First-principles data

MgCoSi [P4/nmm] | DFT (r2SCAN) | mass per unit volume 4.26 g/cm^3 | signed distance to the hull of all other phases (positive above) 1 meV per atom | cohesion energy 4.02 eV per atom | DOS at the Fermi level 0.39 per eV per atom
MgCuAl2 [Cmcm] | DFT-PBEsol | mass per unit volume 3.64 g/cm^3 | DOS at the Fermi level 0.27 per eV per atom
Ti2Ta2Al2C5 [R-3m] | DFT (r2SCAN) | mass per unit volume 7.61 g/cm^3 | cohesion energy 7.05 eV per atom | DOS at the Fermi level 0.222 per eV per atom
Na9Li19Si7O28 [P1] | DFT (r2SCAN) | mass per unit volume 2.49 g/cm^3 | signed distance to the hull of all other phases (positive above) 44 meV per atom | cohesion energy 4.86 eV per atom